First-principles data

PET-OMat-S (machine-learned potential) predicts that Mn2Co2SbAs [P-4m2] (1 + 1 superlattice) has a formation energy of -0.15 eV/atom. PET-OMat-S (machine-learned potential) predicts that ZrSnS4 [Cmmm, #65] has a formation energy of -0.83 eV/atom. DFT (PBEsol) gives Ga2AlInN2As2 [P3m1] (2 + 2 superlattice) a formation energy of -0.04 eV/atom. AM05 gives NaAuO [Cmme, #67] a formation energy of -0.68 eV/atom. DFT (PBE) gives Ta2Nb2C2TeS [Pmm2, #25] (m/n superlattice, m = 1, n = 1) a formation energy of -0.31 eV/atom. MACE-MPA-0+D3(BJ) (machine-learned potential) gives TiSiC2 [P63mc, #186] a formation energy of -0.07 eV/atom. LAK gives ordered Ta0.5Nb0.5C [Pmm2, #25] (remark: doubtful: it includes the strain energy of another functional's geometry) a formation energy of -0.20 eV/atom. PBE+D3(BJ) gives Tl2Ga2SSe3 [P3m1] a formation energy of -0.33 eV/atom. SCAN predicts that TaNbW2C2N2 [Pmm2, #25] (m/n superlattice, m = 1, n = 1) (remark: doubtful: it includes the strain energy of another functional's geometry) has a formation energy of -0.67 eV/atom. DFT (r2SCAN) gives HfZrTi2Si2Ge2 [Pm, #6] (m/n superlattice, m = 2, n = 2) a formation energy of -0.78 eV/atom. DFT (PBE) predicts that ordered Ba0.5Sr0.5F2 [P4/mmm, #123] (m/n superlattice, m = 1, n = 1) has a formation energy of -3.87 eV/atom. DFT (PBEsol) predicts that SrEuSi4 [I-4m2, #119] has a formation energy of -0.53 eV/atom.